First-principles data

With r2SCAN+rVV10, we obtain for triclinic ZnCN<sub>3</sub>H<sub>6</sub>I<sub>3</sub> in P1, triclinic an elastic constant (C44) of 7.0 GPa, an elastic constant (C55) of 5.3 GPa, an elastic constant (C66) of 3.8 GPa, an elastic constant (C14) of 1.1 GPa, an elastic constant (C15) of -1.9 GPa and an elastic constant (C16) of 0.6 GPa.